Calculated properties

ωB97X-D3(BJ) predicts that the transition state of the gas-phase reaction HfCpCl3 + SiH(OSiH3)3 → Hf(Si(OSiH3)3)Cl3 + CpH (singlet path; second reactant: a molecular model of a hydride; surface modeled: silica) (remark: another of the model's groups binds in the highest saddle, which may lie too low) has a d(H–C) of the forming bond of 1.12 Å and a Mayer's bond order for the nascent hydrogen-carbon bond of 0.85.

ωB97X-D3(BJ) gives the product-side complex on the gas-phase silylation pathway from Rh(CH2CHCH2)3 + SiH2Cl2 to Rh(CH2CHCH2)2(SiHCl2) + CH3CHCH2 (in the singlet electronic state) a r_H–C (bond formed during the reaction) of 1.10 Å and a Mayer bond order for the hydrogen–carbon bond established in the course of the reaction of 0.96.

ωB97X-D3(BJ) predicts that the product complex of the gas-phase reaction Hf(CH3)2Cp2 + Si(OH)2(OSiH3)2 → Hf(OSi(OH)(OSiH3)2)(CH3)2Cp + CpH (singlet; second reactant: a molecular model of a geminal silanol; surface modeled: silica) has a r_H–C (bond formed during the reaction) of 1.10 Å and a Mayer bond order for the hydrogen–carbon bond established in the course of the reaction of 0.90.

ωB97X-D3(BJ) gives the saddle point for the gas-phase Rh(CH2CHCH2)3 + SiHCl3 → Rh(CH2CHCH2)2(SiCl3) + CH3CHCH2 silylation reaction (on the singlet surface) a d(H–C) of the forming bond of 1.72 Å and a Mayer's bond order for the nascent hydrogen-carbon bond of 0.23.

ωB97X-D3(BJ) predicts that the reactant complex of the gas-phase protolysis Ir(MeCp)(cod) + HCl → Ir(cod)Cl + MeCpH (singlet; MeCpH: 1-methylcyclopentadiene, cod: 1,5-cyclooctadiene) has a r_H–C (bond formed during the reaction) of 2.72 Å and a Mayer bond order for the hydrogen–carbon bond established in the course of the reaction of 0.00.

ωB97X-D3(BJ) predicts that the transition state of the gas-phase protolysis MoCp(CO)2(NO) + CH3OH → Mo(CH3O)(CO)2(NO) + CpH (on the singlet surface) has a d(H–C) of the forming bond of 1.32 Å and a Mayer's bond order for the nascent hydrogen-carbon bond of 0.56.

ωB97X-D3(BJ) predicts that the reactant complex of the gas-phase reaction HfCp2Cl2 + Si(OH)(NH2)3 → Hf(OSi(NH2)3)CpCl2 + CpH (singlet; second reactant: a molecular model of a silanol on nitride; surface modeled: silicon nitride) has a r_H–C (bond formed during the reaction) of 2.94 Å and a Mayer bond order for the hydrogen–carbon bond established in the course of the reaction of 0.00.

ωB97X-D3(BJ) predicts that the prereaction complex for gas-phase formation of Zn(NH2NH)(CH3) and CH4 from Zn(CH3)2 and N2H4 by protonolysis (in the singlet electronic state) has a r_H–C (bond formed during the reaction) of 2.55 Å and a Mayer bond order for the hydrogen–carbon bond established in the course of the reaction of 0.03.